Crystal & Case & Method & Remark & Result \\
\hline
the aqueous conversion of [CoF5(H2O)]²⁻ (octahedral, singlet) to [CoF5(H2O)]²⁻ (octahedral, quintet) & - & r2SCAN-D4/SMD//B3LYP-D4 with no outer waters & not checked against measurements; a species may have a lower form & ΔG⦵ at 25 °C -18.1 kJ mol⁻¹ \\
Ru atom inserted into amorphous MoN & initially placed in the largest voids and relaxed, averaged over sites & RPBE on r2SCAN geometries & not checked against measurements; a learned potential made the glass & solution energy with bulk ruthenium as the reference state 1.03 eV \\
(10-10) surface of AlN with one NH2 group bonded to each outermost aluminum and one hydrogen atom to each outermost nitrogen & band of the Al-N stretch of NH2 bonded to Al (mixed with the motion of the slab's own bonds; one mode per cell), slab model with a cell area of 0.9 nm² & r2SCAN+rVV10 & - & mean length of the bonds involved in the stretch 1.829 Å; longitudinal Cartesian force constant between the bonded atoms 15.5 eV/Å²; assigned motion's contribution to the vibrational band 59 % \\
C_BV_N centre in freestanding single-layer hexagonal BN & - & dielectric-dependent range-separated hybrid r2SCAN & an unsure charge correction; such values missed their lab check & transition level ε(−1/−2) measured from the VBM 7.49 eV; (-1/-2) transition level referenced to vacuum -0.35 eV \\